r2SCAN+rVV10 gives the band of the bend of OH bonded to Si (mixed with the Si-O stretch of OH bonded to Si; the higher in wavenumber of 2 such; one mode per cell) at the reacting site after the step Hf-O-H* + SiCl4 → Hf-O-SiCl3* + HCl (earlier: HfCl4 binds at O-H and loses Cl as HCl, then H2O replaces the grafted group's Cl with OH, releasing HCl (three times)) on α-cristobalite SiO2(101) with a single-silanol density of 4.9 nm⁻² (cell area 1.6 nm²) (remark: such values missed their lab check in r2SCAN+rVV10; the product may have lower forms) a vibrational frequency in the harmonic approximation of 1029 cm-1.